1. wurtzite Ga0.75Sc0.25N with Lu on 4.17% of the cation sites, stress-free, one quasi-random Ga34Sc12Lu2N48 cell, single domain: r2SCAN+rVV10 (remark: not checked against measurements) piezoelectric stress coefficient e33 1.66 C/m2, piezoelectric stress coefficient e31 -0.54 C/m2, piezoelectric stress coefficient e15 -0.28 C/m2, thin-film piezoelectric stress constant e31,f (clamped) -1.35 C/m2
2. wz-AlN with a cation-site La concentration of 8.33%, (0001) film, +1% biaxial strain, one Al44La4N48 SQS, single-domain: DFT (LDA) (remark: not checked against measurements) piezoelectric stress coefficient e33 1.89 C/m2, piezoelectric stress coefficient e31 -0.61 C/m2, piezoelectric stress coefficient e15 -0.42 C/m2, thin-film piezoelectric stress constant e31,f (clamped) -1.31 C/m2
3. polar orthorhombic (Pca21) HfO2, (011) film at -3% biaxial strain, single domain, axis 1 the long one and 3 along the polarization as counted from fluorite: r2SCAN+rVV10 (remark: not checked against measurements) piezoelectric stress coefficient e33 -1.61 C/m2, piezoelectric stress coefficient e31 -0.81 C/m2, piezoelectric stress coefficient e32 -1.24 C/m2, piezoelectric stress coefficient e15 0.05 C/m2, piezoelectric stress coefficient e24 0.91 C/m2
4. polar Pca2₁ phase of Hf0.5Zr0.5O2 doped with N on 3.12% of anion sites and compensated by vacancies on 1.56% of O sites, (001) thin film under 0% epitaxial strain, equal biaxial, one Hf16Zr16O61N2 SQS supercell, single-domain, Cartesian 1 along the longest lattice vector of the polar cell, 3 along +P with fluorite as the zero of polarization: r2SCAN+rVV10 (remark: not checked against measurements) piezoelectric stress coefficient e33 -1.16 C/m2, piezoelectric stress coefficient e31 -1.31 C/m2, piezoelectric stress coefficient e32 -1.45 C/m2, piezoelectric stress coefficient e15 -0.17 C/m2, piezoelectric stress coefficient e24 0.66 C/m2
5. Pca2₁ Hf0.5Zr0.5O2 with 12.5% Nb on cation sites and 6.25% N on anion sites, no applied stress, random alloy modelled by one Hf14Zr14Nb4O60N4 SQS, single-domain, axis convention: 1 the longest axis, 3 parallel to P on the fluorite-referenced branch: r2SCAN+rVV10 (remark: not checked against measurements) piezoelectric stress coefficient e33 -1.39 C/m2, piezoelectric stress coefficient e31 -2.06 C/m2, piezoelectric stress coefficient e32 -1.84 C/m2, piezoelectric stress coefficient e15 -0.37 C/m2, piezoelectric stress coefficient e24 0.77 C/m2
6. polar orthorhombic HfO2 (space group 29) with a cation-site Ti fraction of 6.25%, (111) thin film under -2% epitaxial strain, equal biaxial, one Hf30Ti2O64 SQS supercell, single-domain, Cartesian 1 along the longest lattice vector of the polar cell, 3 along +P with fluorite as the zero of polarization: DFT (LDA) (remark: not checked against measurements) piezoelectric stress coefficient e33 -1.87 C/m2, piezoelectric stress coefficient e31 -1.11 C/m2, piezoelectric stress coefficient e32 -1.55 C/m2, piezoelectric stress coefficient e15 -0.14 C/m2, piezoelectric stress coefficient e24 0.80 C/m2
7. Pca2₁ Hf0.5Zr0.5O2 with 6.25% Gd on cation sites, compensated by vacancies on 1.56% of O sites, (001) thin film under -2% epitaxial strain, equal biaxial, one Hf15Zr15Gd2O63 SQS supercell, single-domain, Cartesian 1 along the longest lattice vector of the polar cell, 3 along +P with fluorite as the zero of polarization: r2SCAN+rVV10 (remark: not checked against measurements) piezoelectric stress coefficient e33 -1.04 C/m2, piezoelectric stress coefficient e31 -0.70 C/m2, piezoelectric stress coefficient e32 -1.80 C/m2, piezoelectric stress coefficient e15 0.00 C/m2, piezoelectric stress coefficient e24 0.78 C/m2
8. polar orthorhombic ZrO2 (space group 29) with a cation-site Ti fraction of 18.8%, no applied stress, random alloy modelled by one Zr26Ti6O64 SQS, single-domain, axis convention: 1 the longest axis, 3 parallel to P on the fluorite-referenced branch: DFT (LDA) (remark: not checked against measurements; functionals disagree widely) piezoelectric stress coefficient e33 -2.21 C/m2
9. wurtzite AlN with La on 16.7% of the cation sites, (0001) film at 0% biaxial strain, one quasi-random Al40La8N48 cell, single domain: DFT (LDA) (remark: not checked against measurements) piezoelectric stress coefficient e33 1.38 C/m2, piezoelectric stress coefficient e31 -0.66 C/m2, piezoelectric stress coefficient e15 -0.63 C/m2, thin-film piezoelectric stress constant e31,f (clamped) -1.17 C/m2
10. Mg/Ta co-substituted wurtzite GaN with cation-site fractions of 16.7% Mg and 8.33% Ta, single-domain, fully relaxed Ga36Mg8Ta4N48 supercell, one special quasi-random structure: DFT-r2SCAN (remark: not checked against measurements) piezoelectric stress coefficient e33 0.99 C/m2, piezoelectric stress coefficient e31 -0.37 C/m2, piezoelectric stress coefficient e15 -0.24 C/m2, thin-film piezoelectric stress constant e31,f (clamped) -0.69 C/m2
11. Mg/Ti co-substituted wurtzite Al0.67Sc0.33N with cation-site fractions of 2.08% Mg and 2.08% Ti, single-domain, fully relaxed Al30Sc16TiMgN48 supercell, one special quasi-random structure: DFT-r2SCAN (remark: not checked against measurements) piezoelectric stress coefficient e33 2.52 C/m2, piezoelectric stress coefficient e31 -0.69 C/m2, piezoelectric stress coefficient e15 -0.22 C/m2, thin-film piezoelectric stress constant e31,f (clamped) -2.32 C/m2
12. Mg/Hf co-substituted wurtzite AlN with cation-site fractions of 16.7% Mg and 16.7% Hf, (0001) film, +3% biaxial strain, one Al32Mg8Hf8N48 SQS, single-domain: DFT-r2SCAN (remark: not checked against measurements) piezoelectric stress coefficient e33 3.40 C/m2, piezoelectric stress coefficient e31 -0.57 C/m2, piezoelectric stress coefficient e15 -0.07 C/m2, thin-film piezoelectric stress constant e31,f (clamped) -3.16 C/m2
13. Li/Ti co-substituted wurtzite GaN with cation-site fractions of 2.08% Li and 4.17% Ti, single-domain, fully relaxed Ga45Ti2LiN48 supercell, one special quasi-random structure: DFT-HSE06 (remark: not checked against measurements) piezoelectric stress coefficient e33 0.80 C/m2, piezoelectric stress coefficient e31 -0.40 C/m2, piezoelectric stress coefficient e15 -0.27 C/m2, thin-film piezoelectric stress constant e31,f (clamped) -0.61 C/m2
14. wurtzite AlN with Hf on 2.08% of the cation sites and C on 2.08% of the anion sites, stress-free, one quasi-random Al47HfCN47 cell, single domain: r2SCAN+rVV10 (remark: not checked against measurements) piezoelectric stress coefficient e33 1.74 C/m2, piezoelectric stress coefficient e31 -0.64 C/m2, piezoelectric stress coefficient e15 -0.30 C/m2, thin-film piezoelectric stress constant e31,f (clamped) -1.15 C/m2
15. polar o-ZrO2 co-doped on the cation sublattice with Sc (12.5%) and Ta (12.5%), no applied stress, random alloy modelled by one Zr24Sc4Ta4O64 SQS, single-domain, axis convention: 1 the longest axis, 3 parallel to P on the fluorite-referenced branch: DFT-HSE06 (remark: not checked against measurements) piezoelectric stress coefficient e33 -1.51 C/m2, piezoelectric stress coefficient e31 -2.56 C/m2, piezoelectric stress coefficient e32 -1.89 C/m2, piezoelectric stress coefficient e15 -0.45 C/m2, piezoelectric stress coefficient e24 0.59 C/m2
16. Pca2₁ ZrO2 with 6.25% Co on cation sites, compensated by vacancies on 3.12% of O sites, no applied stress, random alloy modelled by one Zr30Co2O62 SQS, single-domain, axis convention: 1 the longest axis, 3 parallel to P on the fluorite-referenced branch: DFT-PBEsol (remark: not checked against measurements) piezoelectric stress coefficient e33 -1.30 C/m2, piezoelectric stress coefficient e31 -1.42 C/m2, piezoelectric stress coefficient e32 -1.77 C/m2, piezoelectric stress coefficient e15 -0.21 C/m2, piezoelectric stress coefficient e24 0.65 C/m2